We ran HSE06 on Tl2TiCl2Br4 (C2/m) and found that its min. internuclear distance is 2.308 angstrom. When CaSrO4 (C2/m) is calculated with HSE06, the min. internuclear distance is 1.466 angstrom. When Ca5As4P4 (C2/m) is calculated with HSE06, the min. internuclear distance is 2.147 angstrom. We ran r²SCAN on LaCoAl (C2/m) and found that its min. internuclear distance is 2.453 angstrom. When HgFeO (C2/m) is calculated with PBEsol, the min. internuclear distance is 1.808 angstrom. We ran r²SCAN on In2Ga2AlN5 (C2) and found that its min. internuclear distance is 1.885 angstrom. We ran HSE06 on TaGaO4 (C2/m) and found that its min. internuclear distance is 1.788 angstrom. We ran r²SCAN on Zn8PdCa3 (C2/m) and found that its min. internuclear distance is 2.618 angstrom. We ran r²SCAN on Mo3Hf2Si4 (P2_1/c) and found that its min. internuclear distance is 2.456 angstrom. When RuPSe (P2_1/c) is calculated with r²SCAN, the min. internuclear distance is 2.392 angstrom. When Mg2Si3O8 (C2/m) is calculated with HSE06, the min. internuclear distance is 1.731 angstrom. We ran r²SCAN on TiPd (P21/m) and found that its min. internuclear distance is 2.689 angstrom. When Sr4Ca3Zn2 (C2/m) is calculated with r²SCAN, the min. internuclear distance is 3.063 angstrom. When Sn3GaPt2Ca2 (Cm) is calculated with PBEsol, the min. internuclear distance is 2.624 angstrom. When Ti5ZrC6 (C2/m) is calculated with r²SCAN, the min. internuclear distance is 2.140 angstrom. When HgMgSe2 (Cm) is calculated with HSE06, the min. internuclear distance is 2.572 angstrom. When CrCa2SbO6 (P2_1/c) is calculated with r²SCAN, the min. internuclear distance is 1.979 angstrom. When Cs2NH5 (Cm) is calculated with HSE06, the min. internuclear distance is 1.022 angstrom. When WLuO4 (P2/c) is calculated with r²SCAN, the min. internuclear distance is 1.852 angstrom. When RbKN4 (C2/m) is calculated with r²SCAN, the min. internuclear distance is 1.163 angstrom. When PbCd2SeTe2 (Cm) is calculated with HSE06, the min. internuclear distance is 2.626 angstrom. We ran r²SCAN on Sc5MgN6 (C2/m) and found that its min. internuclear distance is 2.202 angstrom. When Al2In4Sr3 (C2/m) is calculated with r²SCAN, the min. internuclear distance is 2.762 angstrom. When Sn3Se4 (C2/m) is calculated with r²SCAN, the min. internuclear distance is 2.773 angstrom. When In2PdLa2 (C2/m) is calculated with r²SCAN, the min. internuclear distance is 2.731 angstrom. When Al3Rh7 (C2/m) is calculated with r²SCAN, the min. internuclear distance is 2.483 angstrom. We ran r²SCAN on Cu8Pt2Rh (C2/m) and found that its min. internuclear distance is 2.489 angstrom. When Y2FeC2 (C2/m) is calculated with PBEsol, the min. internuclear distance is 1.833 angstrom. We ran PBEsol on Ni2Pt5Co2Fe (P2/m) and found that its min. internuclear distance is 2.524 angstrom. We ran PBEsol on EuTiO3Cl (C2/m) and found that its min. internuclear distance is 1.838 angstrom. We ran r²SCAN on TiZr5C6 (C2/m) and found that its min. internuclear distance is 2.267 angstrom. When Pt2AuZn6 (C2/m) is calculated with r²SCAN, the min. internuclear distance is 2.646 angstrom.